Calculations on Al2Si [P4/nmm] with vdW-DF2 yield a calculated band gap of 0.00 eV.
With HSE06, we obtain for MgS [F$\bar{4}$3m] a calculated band gap of 4.55 eV.
With mBEEF, we obtain for InAu$_{2}$Sb [R$\bar{3}$m] (ε = +2.4% along [1$\bar{1}$00], all other strain components zero) a calculated band gap of 0.00 eV.
With HSE06, we obtain for BaCuAs$_{2}$ [Cmcm] (biaxial ε$_{∥}$ = -0.5%, (001) plane) a calculated band gap of 0.00 eV.
With LDA, we obtain for NbSn$_{3}$S$_{8}$ [P$\bar{3}$m1] a calculated band gap of 0.00 eV.
With LDA, we obtain for Heusler TiCo$_{2}$Al [Fm$\bar{3}$m] (ε = +2% along [110], all other strain components zero) a calculated band gap of 0.00 eV.
With HSE06, we obtain for LiAgAt$_{2}$ [P3m1] a calculated band gap of 2.29 eV.
With PBEsol+D3, we obtain for CsAlS$_{2}$ [C2/c] (uniaxially strained by +2.4% along [010]) a calculated band gap of 3.28 eV.
Calculations on CaIn2SiGe [C2/m] with HSE06 yield a calculated band gap of 0.00 eV.
Calculations on Ti2SSeTe2 [Pm, #6] (on the lattice of Hf2SSeTe2) with HSE06+D3(BJ) (remark: doubtful: the gap is so narrow that the bands may be crossed or inverted) yield a calculated band gap of 0.14 eV.
Calculations on LaCoAl$_{5}$ [P4/mmm] (external pressure of 6 GPa) with WC yield a calculated band gap of 0.00 eV.
With DD-PBE0, we obtain for ordered ZnS$_{0.25}$Se$_{0.5}$Te$_{0.25}$ [Pmm2] ([100], [010] shear strain component = +1.2%) a calculated band gap of 2.03 eV.
Calculations on HgGaAlS$_{3}$Se [P1] with PBEsol yield a calculated band gap of 1.55 eV.
With GW (G0W0 from PBEsol), we obtain for CaMgTl$_{2}$BrCl$_{5}$ [P1] (remark: doubtful: the cells may differ in a second way, such as a distortion that only some of them made, so their differences needn't come from the stated change) a calculated band gap of 5.39 eV.
With HSE06, we obtain for Y$_{2}$CrN [R$\bar{3}$m] (biaxial ε$_{∥}$ = +1.5%, (0001) plane) a calculated band gap of 0.00 eV.
Calculations on Zr$_{3}$SSe$_{5}$ [P3m1] (external pressure of 2 GPa) with evGW@r2SCAN yield a calculated band gap of 0.89 eV.